First-principles data

At the DFT (PBEsol) level, wurtzite AlN with Gd on 16.7% of the cation sites ((0001) film at +1% biaxial strain, one quasi-random Al40Gd8N48 cell, uniform polarization reversal through the layered hexagonal structure) (remark: the same calculation in r2SCAN+rVV10 missed its lab check; real films switch at far lower fields) shows an ideal coercive field from the steepest point of the switching energy profile, forward of 28.0 MV/cm and an Ec,int from the path's maximum slope, backward direction of 27.5 MV/cm. According to DFT (PBEsol), calcium-doped HfO2 in the polar Pca2_1 phase, Ca on 3.12% of cation sites with compensating V_O on 1.56% of O sites (Hf31CaO63 SQS (one configuration), (001) film strained biaxially by -2%, collective polarization reversal with role reversal of polar and spacer layers) (remark: the same calculation in r2SCAN+rVV10 missed its lab check; real films switch at far lower fields) has an ideal coercive field from the steepest point of the switching energy profile, forward of 14.4 MV/cm and an Ec,int from the path's maximum slope, backward direction of 13.9 MV/cm. At the r²SCAN+rVV10 level, Lu-substituted wurtzite GaN (8.33% cation-site substitution) (uniform switching path through layered-hexagonal, (0001) film, ε_biax = 0%, one quasirandom Ga44Lu4N48 cell) (remark: this method missed its lab check; real films switch at far lower fields) shows an ideal coercive field from the steepest point of the switching energy profile, forward of 41.4 MV/cm and an Ec,int from the path's maximum slope, backward direction of 41.5 MV/cm. At the DFT (LDA) level, polar orthorhombic (Pca21) ZrO2 with La on 3.12% of the cation sites, Gd on 3.12% of the cation sites and compensating vacancies on 1.56% of the O sites (stress-free, one quasi-random Zr30LaGdO63 cell, uniform polarization reversal with the polar and spacer layers swapping roles) (remark: the same calculation in r2SCAN+rVV10 missed its lab check; real films switch at far lower fields) shows an ideal coercive field from the steepest point of the switching energy profile, forward of 8.0 MV/cm and an Ec,int from the path's maximum slope, backward direction of 5.7 MV/cm. At the DFT (PBEsol) level, wurtzite AlN doped with 16.7% Sc on the cation sites, with the dopants aligned in continuous columns along the c axis (zero stress, Al40Sc8N48 supercell, homogeneous polarization switching via the layered hexagonal phase) (remark: the same calculation in r2SCAN+rVV10 missed its lab check; real films switch at far lower fields) shows an ideal coercive field from the steepest point of the switching energy profile, forward of 19.4 MV/cm and an Ec,int from the path's maximum slope, backward direction of 19.4 MV/cm. At the DFT (r2SCAN) level, wurtzite Al0.67Sc0.33N with Ga on 25% of the cation sites (stress-free, one quasi-random Al20Sc16Ga12N48 cell, uniform polarization reversal through the layered hexagonal structure) (remark: the same calculation in r2SCAN+rVV10 missed its lab check; real films switch at far lower fields) shows an ideal coercive field from the steepest point of the switching energy profile, forward of 17.0 MV/cm and an Ec,int from the path's maximum slope, backward direction of 17.6 MV/cm. According to r²SCAN+rVV10, HfO2, polar orthorhombic phase (Pca21) (film orientation (111), biaxial strain +3%, switching mode uniform, path via tetragonal) (remark: this method missed its lab check; the tetragonal structure is no minimum here, so the path may pass by others; real films switch at far lower fields) has an ideal coercive field from the steepest point of the switching energy profile, forward of 9.9 MV/cm and an Ec,int from the path's maximum slope, backward direction of 9.9 MV/cm. At the DFT (LDA) level, 50% Zr-substituted polar orthorhombic HfO2 (Pca21) with layer-by-layer dopant filling of adjacent cation planes normal to a (homogeneous switching via polar/spacer layer exchange, stress-free Hf16Zr16O64 cell) (remark: the same calculation in r2SCAN+rVV10 missed its lab check; another path to the same state is lower; real films switch at far lower fields) shows an ideal coercive field from the steepest point of the switching energy profile, forward of 21.8 MV/cm and an Ec,int from the path's maximum slope, backward direction of 22.1 MV/cm. According to r²SCAN+rVV10, vacancy-compensated Mg-doped wurtzite Al0.75Sc0.25N (Mg on 6.25% of cation sites, vacancies on 2.08% of N sites) (zero stress, single Al33Sc12Mg3N47 SQS, homogeneous polarization switching via the nonpolar h-BN-like phase) (remark: this method missed its lab check; real films switch at far lower fields) has an ideal coercive field from the steepest point of the switching energy profile, forward of 15.6 MV/cm and an Ec,int from the path's maximum slope, backward direction of 12.3 MV/cm. At the DFT (PBEsol) level, aluminum-doped Hf0.5Zr0.5O2 in the polar Pca2_1 phase, Al on 6.25% of cation sites with compensating V_O on 1.56% of O sites (0% biaxially strained (111) film, disorder represented by a single Hf15Zr15Al2O63 SQS, concerted polarization flip via Pbcm as the oxygens pass between cations from one side of their plane to the other) (remark: the same calculation in r2SCAN+rVV10 missed its lab check; real films switch at far lower fields) shows an ideal coercive field from the steepest point of the switching energy profile, forward of 17.5 MV/cm and an Ec,int from the path's maximum slope, backward direction of 15.9 MV/cm. According to DFT (LDA), scandium-doped ZrO2 in the polar Pca2_1 phase, Sc on 6.25% of cation sites with compensating V_O on 1.56% of O sites (0% biaxially strained (001) film, disorder represented by a single Zr30Sc2O63 SQS, concerted polarization flip via Pbcm as the oxygens pass between cations from one side of their plane to the other) (remark: the same calculation in r2SCAN+rVV10 missed its lab check; real films switch at far lower fields) has an ideal coercive field from the steepest point of the switching energy profile, forward of 15.9 MV/cm and an Ec,int from the path's maximum slope, backward direction of 15.5 MV/cm. According to r²SCAN+rVV10, Al–Y co-doped polar o-phase Hf0.5Zr0.5O2 (Pca2_1) with Al on 3.12% and Y on 3.12% of cation sites, compensated by vacancies on 1.56% of O sites (fully relaxed, one Hf15Zr15AlYO63 SQS, uniform shift-across (SA) switching path through Pbcm, O passing through the cation planes) (remark: this method missed its lab check; real films switch at far lower fields) has an ideal coercive field from the steepest point of the switching energy profile, forward of 14.0 MV/cm and an Ec,int from the path's maximum slope, backward direction of 13.7 MV/cm. According to DFT (LDA), ZrO2, polar orthorhombic phase (Pca21) ((111) film, ε_biax = -1%, homogeneous ferroelectric switching, oxygen-crossing path, Pbcm intermediate structure) (remark: the same calculation in r2SCAN+rVV10 missed its lab check; real films switch at far lower fields) has an ideal coercive field from the steepest point of the switching energy profile, forward of 14.2 MV/cm and an Ec,int from the path's maximum slope, backward direction of 14.2 MV/cm. At the r²SCAN+rVV10 level, lanthanum-doped Hf0.5Zr0.5O2 in the polar Pca2_1 phase, La on 6.25% of cation sites with compensating V_O on 1.56% of O sites (Hf15Zr15La2O63 SQS (one configuration), (001) film strained biaxially by -2%, collective polarization reversal with role reversal of polar and spacer layers) (remark: this method missed its lab check; real films switch at far lower fields) shows an ideal coercive field from the steepest point of the switching energy profile, forward of 11.4 MV/cm and an Ec,int from the path's maximum slope, backward direction of 4.1 MV/cm. At the r²SCAN+rVV10 level, wurtzite AlN doped with 25% B on the cation sites, with the dopants aligned in continuous columns along the c axis (zero stress, Al36B12N48 supercell, homogeneous polarization switching via the layered hexagonal phase) (remark: this method missed its lab check; real films switch at far lower fields) shows an ideal coercive field from the steepest point of the switching energy profile, forward of 40.1 MV/cm and an Ec,int from the path's maximum slope, backward direction of 40.1 MV/cm. According to DFT (r2SCAN), nickel-doped HfO2 in the polar Pca2_1 phase, Ni on 3.12% of cation sites with compensating V_O on 1.56% of O sites (zero external stress, single Hf31NiO63 SQS cell, concerted ferroelectric switching via tetragonal geometry) (remark: the same calculation in r2SCAN+rVV10 missed its lab check; the tetragonal structure is distorted; real films switch at far lower fields) has an ideal coercive field from the steepest point of the switching energy profile, forward of 25.6 MV/cm and an Ec,int from the path's maximum slope, backward direction of 13.8 MV/cm. At the DFT (r2SCAN) level, Gd-substituted wurtzite GaN (16.7% cation-site substitution) (uniform switching path through layered-hexagonal, (0001) film, ε_biax = +1%, one quasirandom Ga40Gd8N48 cell) (remark: the same calculation in r2SCAN+rVV10 missed its lab check; real films switch at far lower fields) shows an ideal coercive field from the steepest point of the switching energy profile, forward of 34.6 MV/cm and an Ec,int from the path's maximum slope, backward direction of 34.7 MV/cm. According to r²SCAN+rVV10, erbium-doped HfO2 in the polar Pca2_1 phase, Er on 6.25% of cation sites with compensating V_O on 1.56% of O sites (zero external stress, single Hf30Er2O63 SQS cell, concerted ferroelectric switching via tetragonal geometry) (remark: this method missed its lab check; the tetragonal structure is distorted; real films switch at far lower fields) has an ideal coercive field from the steepest point of the switching energy profile, forward of 16.9 MV/cm and an Ec,int from the path's maximum slope, backward direction of 13.2 MV/cm. According to DFT (PBEsol), polar orthorhombic (Pca21) Hf0.5Zr0.5O2 with uncompensated vacancies on 1.56% of the O sites (stress-free, one quasi-random Hf16Zr16O63 cell, uniform polarization reversal with oxygen crossing the cation planes, through Pbcm) (remark: the same calculation in r2SCAN+rVV10 missed its lab check; real films switch at far lower fields) has an ideal coercive field from the steepest point of the switching energy profile, forward of 15.3 MV/cm and an Ec,int from the path's maximum slope, backward direction of 15.3 MV/cm. According to DFT (LDA), magnesium-doped HfO2 in the polar Pca2_1 phase, Mg on 3.12% of cation sites with compensating V_O on 1.56% of O sites (+3% biaxially strained (001) film, disorder represented by a single Hf31MgO63 SQS, concerted polarization flip via Pbcm as the oxygens pass between cations from one side of their plane to the other) (remark: the same calculation in r2SCAN+rVV10 missed its lab check; real films switch at far lower fields) has an ideal coercive field from the steepest point of the switching energy profile, forward of 16.1 MV/cm and an Ec,int from the path's maximum slope, backward direction of 16.0 MV/cm. At the DFT (r2SCAN) level, cadmium-doped HfO2 in the polar Pca2_1 phase, Cd on 3.12% of cation sites with compensating V_O on 1.56% of O sites (zero stress, single Hf31CdO63 SQS cell, homogeneous polarization switching with polar and spacer layers interchanged) (remark: the same calculation in r2SCAN+rVV10 missed its lab check; another path to the same state is lower; real films switch at far lower fields) shows an ideal coercive field from the steepest point of the switching energy profile, forward of 15.9 MV/cm and an Ec,int from the path's maximum slope, backward direction of 13.3 MV/cm. At the DFT (r2SCAN) level, Pca2₁ HfO2 with 9.38% Ce on the cation sites (fully relaxed, one Hf29Ce3O64 SQS, uniform shift-across (SA) switching path through Pbcm, O passing through the cation planes) (remark: the same calculation in r2SCAN+rVV10 missed its lab check; real films switch at far lower fields) shows an ideal coercive field from the steepest point of the switching energy profile, forward of 17.7 MV/cm and an Ec,int from the path's maximum slope, backward direction of 17.7 MV/cm. At the DFT (LDA) level, Ga,Ta-codoped polar orthorhombic ZrO2 (Pca2₁) with 3.12% Ga and 3.12% Ta on the cation sites (zero external stress, single Zr30GaTaO64 SQS cell, concerted ferroelectric switching via tetragonal geometry) (remark: the same calculation in r2SCAN+rVV10 missed its lab check; real films switch at far lower fields) shows an ideal coercive field from the steepest point of the switching energy profile, forward of 8.1 MV/cm and an Ec,int from the path's maximum slope, backward direction of 8.8 MV/cm. At the r²SCAN+rVV10 level, Pca2₁ Hf0.5Zr0.5O2 with 6.25% Ge on the cation sites (0% biaxially strained (111) film, disorder represented by a single Hf15Zr15Ge2O64 SQS, concerted polarization flip via Pbcm as the oxygens pass between cations from one side of their plane to the other) (remark: this method missed its lab check; real films switch at far lower fields) shows an ideal coercive field from the steepest point of the switching energy profile, forward of 17.9 MV/cm and an Ec,int from the path's maximum slope, backward direction of 19.2 MV/cm.